| Compound | Space group | System | Functional | Formation energy with the Fermi level at midgap [eV] |
|---|---|---|---|---|
| In2Se2Te | I41md, no. 109 | In monovacancy (V_In), under the most favorable growth conditions for the defect | r2SCAN+rVV10 with HSE06 band edges | 1.77 |
| GeO6Ta2 | Cc, no. 9 | O self-interstitial (O_i), under the most favorable growth conditions for the defect | r2SCAN with HSE06 band edges | 1.82 |